First-principles data

Al on Si's site next to Ge on Si's site in alpha-quartz SiO2 [P3221] (charge 0, spin 1/2, about C1 symmetry, nucleus: O with 1 Ge at 1.80 Å and 1 Al at 1.84 Å, with the most spin) was studied in PBEsol on HSE06 geometries (remark: HSE06, which gave the structure, may spread the hole too far), where its ¹⁷O hyperfine coupling (A_xx + A_yy + A_zz)/3 equals -16.1 MHz, its uniaxial hyperfine constant b of the oxygen-17 nucleus (A∥ = a + 2b) equals -71.5 MHz, its ¹⁷O nuclear quadrupole coupling e²Qq/h equals -5.31 MHz and its net spin within the atom's Voronoi cell equals 0.484 electrons. Within HSE06, an aluminum monovacancy (V_Al) in corundum (Al₂O₃) (charge +1, spin 1, about C1 symmetry, nucleus: O with 4 Al at 1.86 to 1.99 Å, 2.3 Å from the atom with the most spin) (remark: the state is in doubt) is found to have a ¹⁷O hyperfine coupling (A_xx + A_yy + A_zz)/3 of -13.7 MHz, a uniaxial hyperfine constant b of the oxygen-17 nucleus (A∥ = a + 2b) of -10.8 MHz, a ¹⁷O nuclear quadrupole coupling e²Qq/h of 3.03 MHz, an electric field gradient asymmetry parameter of 0.64, a net spin within the atom's Voronoi cell of 0.122 electrons and a l = 0 projected spin population in the atom's PAW sphere of 0.004 electrons. Within HSE06, C on O's site next to a vacancy of O in HfO2 [Pca21] (charge -1, spin 1/2, on the O site with 3 Hf at a mean 2.10 Å and the O site with 4 Hf at a mean 2.18 Å, about C1 symmetry, nucleus: O with 3 Hf at 2.03 to 2.15 Å, 3.24 Å from the atom with the most spin) (remark: this charge is never the stable one; the electron may be partly the host's own) is found to have a ¹⁷O hyperfine coupling (A_xx + A_yy + A_zz)/3 of -15.4 MHz, a uniaxial hyperfine constant b of the oxygen-17 nucleus (A∥ = a + 2b) of -3.57 MHz, a ¹⁷O nuclear quadrupole coupling e²Qq/h of 1.51 MHz, an electric field gradient asymmetry parameter of 0.71, a net spin within the atom's Voronoi cell of 0.048 electrons and a l = 0 projected spin population in the atom's PAW sphere of 0.002 electrons.